Calculated properties

With r2SCAN+rVV10, we obtain for a gold(001) coating on 4H-structured silicon carbide (11−20) (remark: this method failed its lab check) a work of separation of 2.25 J/m², a work of adhesion (at most twice the metal's surface energy) of 2.25 J/m² and a contact angle of 52 degrees. Experiment gives Au on SiC a work of adhesion of 0.26 J/m² (1423 K, liquid metal).
With r2SCAN+rVV10, we obtain for a cubic sodium(100)/hexagonal indium nitride (11-20) junction (remark: this method failed a lab check: work of separation) a work of separation of 1.18 J/m².
Calculations on a tetragonal ditungsten boride (101)/monoclinic indium disilicate (010) junction with r2SCAN+rVV10 (remark: this method failed a lab check: work of separation) yield a work of separation of 2.85 J/m².
With r2SCAN+rVV10, we obtain for a cubic radium(100)/rhombohedral barium hexafluorotitanate (10-10) junction (remark: this method failed a lab check: work of separation) a work of separation of 1.07 J/m².